Computed values

TPSSh gives a neutral Ta vacancy (site 2 of 2) in Ta3VN4 (P-6m2) (32-atom cell) (remark: doubtful) a calculated gap between filled and empty levels of 0.078 eV and a net spin moment of the cell of 1 μB.

HSE06 predicts that tetragonal rubidium iridium oxide (Rb₃IrO₄) (I4/mmm) has a calculated gap between filled and empty levels of 1.571 eV and a largest spin moment on one atom of 0.805 μB.

PBE0 predicts that neutral antisite Al on the P sublattice (Al_P) (site 3 of 4) in orthorhombic indium aluminum phosphide (In₅AlP₆) (Pmm2) (24-atom host supercell) (remark: doubtful: the moment doesn't fit the electron count, so bands are partly filled on this k-mesh) has a calculated gap between filled and empty levels of 0.000 eV, a net spin moment of the cell of 1.5 μB and a largest spin moment on one atom of 0.150 μB.

LDA predicts that a neutral Se vacancy in AgCuHgGeSe4 (I-4) (32-atom cell) has a calculated gap between filled and empty levels of 0.137 eV.

HSE06 gives a neutral P-on-Ga antisite (next to 3 As and 1 P) in Ga3PAsSb (P3m1) (36-atom cell) a calculated gap between filled and empty levels of 0.000 eV, a net spin moment of the cell of 0.000 μB and a largest spin moment on one atom of 0.000 μB.

LDA+U gives Mo on the Mg site (Mo_Mg) in wurtzite-stannite Cu₂MgSiS₄ (sublattice concentration 1/4) a calculated gap between filled and empty levels of 0.223 eV.

mBEEF gives a neutral native Sb interstitial (Sbᵢ) in tetragonal ordered In₀.₇₅Ga₀.₂₅Sb (P4̄m2) (32-atom host supercell) a calculated gap between filled and empty levels of 0.000 eV.

HSE06+D3(BJ) gives Pb substituting for Sb (site 3 of 4) in Bi2Sb4Se4Te5 (P1) (1 in 8) a calculated gap between filled and empty levels of 0.000 eV and a calculated widest gap near the Fermi level of 0.268 eV.

HSE06 predicts that a neutral Sn vacancy (V_Sn) in a sheet of lithium tin bromide (LiSnBr₃) (20-atom host supercell) has a calculated gap between filled and empty levels of 1.899 eV.

LDA+U gives Ni on the Nb site (Ni_Nb) (3-fold site) in trigonal barium niobium oxide (Ba₅Nb₄O₁₅) (P3̄m1) (sublattice concentration 1/4) a calculated gap between filled and empty levels of 0.000 eV.

LDA predicts that monoclinic platinum silver selenide (Pt₂AgSe₄) (P2/m) has a calculated gap between filled and empty levels of 0.106 eV.

HSE06 gives As on the S site (As_S) (next to 3 Cd) in monoclinic lead cadmium sulfide (PbCd₃S₄) (Pm) (sublattice concentration 1/16) a calculated gap between filled and empty levels of 0.726 eV, a net spin moment of the cell of 1 μB and a largest spin moment on one atom of 0.279 μB.

PBEsol gives N on the O site (N_O) (4-fold site) in monoclinic barium scandium oxide (Ba₂Sc₂O₅) (Cm) (sublattice concentration 1/20) a calculated gap between filled and empty levels of 0.395 eV.

PBEsol predicts that Re substituting for Sn in Cu2ZnSnSe4 (I-42m) (1 in 5) (remark: doubtful: the moment doesn't fit the electron count, so bands are partly filled on this k-mesh) has a calculated gap between filled and empty levels of 0.000 eV.

TASK predicts that Cl substituting for F in SrCrF4 (I4/mcm) (1 in 16) has a calculated gap between filled and empty levels of 1.981 eV.

HSE06 gives Cd on the In site (Cd_In) (site 1 of 4) in triclinic Ga₃In₄As₃Sb₄ (P1) (sublattice concentration 1/8) a calculated gap between filled and empty levels of 0.000 eV.

MS1 gives a neutral Sn-on-Cd antisite in Pb2CdSnSe4 (P2/m) (32-atom cell) a calculated gap between filled and empty levels of 0.000 eV.

HSE06 predicts that a neutral P vacancy (V_P) (next to 3 Al and 1 In) in rhombohedral ordered In₀.₅Al₀.₅P₀.₅Sb₀.₅ (R3m) (32-atom host supercell) has a calculated gap between filled and empty levels of 0.000 eV.

HSE06 predicts that As on the Si site (As_Si) in orthorhombic zirconium palladium silicide (ZrPdSi) (Pnma) (sublattice concentration 1/8) has a calculated gap between filled and empty levels of 0.000 eV.

MN15-L predicts that Cd on the Ga site (Cd_Ga) (site 2 of 3) in monoclinic ordered In₀.₅Ga₀.₅N (Pm) (sublattice concentration 1/6) has a calculated gap between filled and empty levels of 0.000 eV.

PBEsol predicts that a neutral native Zn interstitial (Znᵢ) in monoclinic ordered Cd₀.₆₂₅Zn₀.₃₇₅Se (Cm) (32-atom host supercell) has a calculated gap between filled and empty levels of 0.000 eV.

r2SCAN+rVV10 gives Se on the As site (Se_As) in trigonal ordered InP₀.₂₅As₀.₂₅Sb₀.₅ (P3m1) (sublattice concentration 1/4) a calculated gap between filled and empty levels of 0.000 eV.

LDA predicts that monoclinic MnTe₂S₆ (C2/m) (remark: doubtful: the moment doesn't fit the electron count, so bands are partly filled on this k-mesh) has a calculated gap between filled and empty levels of 0.000 eV.

mBEEF gives Pd on the vanadium site (Pd_V) in orthorhombic indium vanadium oxide (InVO₄) (Cmcm) (sublattice concentration 1/6) a calculated gap between filled and empty levels of 0.805 eV.

PBEsol predicts that a neutral interstitial O atom (Oᵢ) in trigonal HgCd₅Se₄Te₂ (P3m1) (36-atom host supercell) has a calculated gap between filled and empty levels of 0.000 eV.

HSE06 predicts that CaCrF6 (R-3) has a calculated gap between filled and empty levels of 3.153 eV and a largest spin moment on one atom of 1.929 μB.

r2SCAN+rVV10 gives a neutral Fe vacancy (V_Fe) (site 1 of 2) in rhombohedral sodium iron bismuth oxide (NaFe₂BiO₆) (R3) (40-atom host supercell) a calculated gap between filled and empty levels of 0.000 eV.

B3LYP gives Bi on the Ge site (Bi_Ge) in monoclinic MnGeO₃ (C2/c) (sublattice concentration 1/8) (remark: not the ground state) a calculated gap between filled and empty levels of 1.870 eV, a net spin moment of the cell of 39 μB and a largest spin moment on one atom of 4.384 μB.

r2SCAN gives a neutral Ga vacancy (V_Ga) (site 3 of 3) in monoclinic Al₂Ga₃N₂As₃ (Cm) (40-atom host supercell) a calculated gap between filled and empty levels of 0.000 eV.

r2SCAN+D3(BJ) gives Cl substituting for Se (site 1 of 3) in SeS (P1) (1 in 12) a calculated gap between filled and empty levels of 0.693 eV.

CAM-B3LYP gives Pb substituting for Bi in BiVO4 (C2) (1 in 4) a calculated gap between filled and empty levels of 4.099 eV, a net spin moment of the cell of 1 μB and a largest spin moment on one atom of 0.185 μB.

SG4 gives Se on the Te site (Se_Te) (site 4 of 5) in rhombohedral ordered Cd₀.₂Hg₀.₆Zn₀.₂Te (R3m) (sublattice concentration 1/20) a calculated gap between filled and empty levels of 0.000 eV.